Task: estimate the harmonic transition-state theory on rev-vdW-DF2 result for HCOOH* → HCOO* + H* on Ru(0001) precovered with 5.9 CH3/nm² (1.02 nm² surface supercell) (remark: this method missed its lab check on clean surfaces' barriers).
Answer: 200 °C forward rate constant, log10(k/s⁻¹) 13.0, 300 °C forward rate constant, log10(k/s⁻¹) 13.0, 400 °C forward rate constant, log10(k/s⁻¹) 13.1 and log10 of the reverse rate coefficient in s⁻¹ per surface site at 300 °C, for unit coverages of the reacting species 1.5